First-principles data

| Crystal | Symmetry | Case | Method | Remark | Result |
|---|---|---|---|---|---|
| beta-Y2Si2O7 | C2/m | Ba substituting for Y, 1 in 6 | PBEsol | - | cell spin magnetic moment 0.986 μ_B; max. atomic spin moment ms 0.123 μ_B |
| Cd2S5SeZn4 | No. 6 | bismuth atom occupying a cadmium lattice site (next to 4 S), 1 in every 4 substituted | r2SCAN | - | cell spin magnetic moment 1 μ_B; max. atomic spin moment ms 0.286 μ_B |
| Al6C3N2 | No. 166 | rhodium atom occupying an aluminum lattice site (next to 1 N), 1 in every 24 substituted | PBEsol | doubtful: the moment doesn't fit the electron count, so bands are partly filled on this k-mesh | cell spin magnetic moment 0.642 μ_B; max. atomic spin moment ms 0.231 μ_B |
| MgZrCo4 | F-43m | In substituting for Mg, 1 in 4 | PBEsol | doubtful | cell spin magnetic moment 11.86 μ_B |
| GaIn2N6Sc3 | No. 6 | cadmium atom occupying a scandium lattice site (site 3 of 3), 1 in every 12 substituted | r2SCAN+rVV10 | doubtful: the moment doesn't fit the electron count, so bands are partly filled on this k-mesh | cell spin magnetic moment 0.796 μ_B; max. atomic spin moment ms 0.130 μ_B |
| AlGeLaO5 | No. 15 | neutral lanthanum vacancy, 32 atoms/cell | LDA | - | cell spin magnetic moment 1.021 μ_B; max. atomic spin moment ms 0.581 μ_B |
| V2Se3 | Cm | Mn substituting for V (site 2 of 3), 1 in 12 | r2SCAN+rVV10 | - | cell spin magnetic moment 26 μ_B; max. atomic spin moment ms 4.334 μ_B |
| MnPdTe2 | No. 160 | phosphorus atom occupying a tellurium lattice site (next to 3 Mn and 1 Pd), 1 in every 14 substituted | HSE06 | - | cell spin magnetic moment 24.11 μ_B; max. atomic spin moment ms 4.264 μ_B |
| B3LiN6Sr4 | No. 229 | neutral boron vacancy, 28 atoms/cell | r2SCAN | - | cell spin magnetic moment 1 μ_B; max. atomic spin moment ms 0.236 μ_B |
| Hg2Zn2S3Se | Cm | Bi substituting for Se, 1 in 4 | r2SCAN+rVV10 | doubtful: the moment doesn't fit the electron count, so bands are partly filled on this k-mesh | cell spin magnetic moment 0.778 μ_B; max. atomic spin moment ms 0.186 μ_B |
| Li3IrO4 | P-1 | Na substituting for Li (site 1 of 2), 1 in 18 | PBEsol | - | cell spin magnetic moment 0.000 μ_B; max. atomic spin moment ms 0.809 μ_B |
| MgNi4O8 | No. 166 | phosphorus atom occupying an oxygen lattice site (3-fold site), 1 in every 16 substituted | PBEsol | not the ground state | cell spin magnetic moment 2.998 μ_B; max. atomic spin moment ms 1.415 μ_B |